According to r2SCAN, ScHf3Si4 [Pm] has a smallest silicon–silicon separation d_min of 2.43 Å, a shortest Hf–Si bond length of 2.69 Å and a shortest Sc–Si bond length of 2.71 Å.

At the r2SCAN level, orthorhombic Nb-W-Mo compound NbWMo2 [Immm] shows an average Nb Bader charge of 0.70 e, an average W Bader charge of -0.43 e and an average Mo Bader charge of -0.13 e.

According to r2SCAN+U, FeV2O6 [P1] has a valence-band separation Ev1 − Ev2 within the VBM spin channel of 1.27 eV.

According to r2SCAN, hexagonal yttrium zinc nitride Y4ZnN3 [P63/mmc] has a Zn magnetic moment of 0.11 μB.

At the r2SCAN level, tetragonal lanthanum titanium rhodium silicide La2TiRh4Si3 [P-4m2] shows an optical absorption per unit volume of a small spherical particle in water between 400 and 700 nm of 13 μm²/μm³ and an optical absorption per unit volume of a small spherical particle in water between 700 and 1350 nm of 6.0 μm²/μm³.

According to r2SCAN+rVV10, monoclinic C4H12CoN2O6S2 [P21/c] has an elastic stiffness C46 of 4.6 GPa.

At the r2SCAN level, monoclinic Mg-In-Ga compound Mg5In5Ga2 [C2/m] shows a L* value of 94, an a* (CIELAB colour) of 0.00, a b* of 0.00 and a CIELAB chroma of 0.00.

According to r2SCAN, elpasolite Cs2NaInF6 has a Cs-site Vzz of 0.00 ×10²¹ V/m², a Na-site Vzz of 0.00 ×10²¹ V/m², an In-site Vzz of 0.00 ×10²¹ V/m², a F-site Vzz of 7.82 ×10²¹ V/m² and a (Vxx − Vyy)/Vzz at the F site of 0.00.

According to r2SCAN, LaNi2Al3 [Cmcm] has an interband imaginary permittivity ε″ at 3 eV of 12 and an interband imaginary permittivity ε″ at 5 eV of 9.8.

According to r2SCAN, Th6TcPb2 [P-62m] has an unscreened free-carrier plasma energy ħω_p of 2.89 eV, a minimum unscreened plasma energy over polarizations of 2.32 eV, an energy of the lowest plasmon mode of 13.26 eV, a quasi-static Q_LSPR (−ε1/ε2) at 633 nm of 0.42, a percentage of solar radiation absorbed by an opaque slab of 33 % and a luminous transmittance of a 10 nm thick film of 20 %.

According to r2SCAN, rhombohedral Fr2UTe3O12 [R-3m] has a mean Bader basin volume V_Bader of Fr of 39.8 Å³, a mean Bader basin volume V_Bader of U of 15.6 Å³, a mean Bader basin volume V_Bader of Te of 9.1 Å³ and a mean Bader basin volume V_Bader of O of 14.7 Å³.

According to r2SCAN+U shifted to the HSE06 gap, monoclinic chromium metaphosphate [Cc] has a refractive index n along [010] at λ = 589 nm of 1.64, a RI at 589 nm (vibration direction 54° from a) of 1.65 and a refractive index (589 nm, 18° from c) of 1.67.